Simulation summary

Task: estimate the r2SCAN+rVV10 result for a single Sn atom adsorbed on Zn(0001).
Answer: minimum adatom–Zn distance in the ground-state adsorption geometry 2.71 Å, adatom height at the lowest-energy site, relative to the outermost atom of the clean surface 2.15 Å, Bader charge at the preferred adsorption site 0.06 e and Hirshfeld spin moment (absolute value) of the adsorbed atom at its global-minimum adsorption site 0.00 μB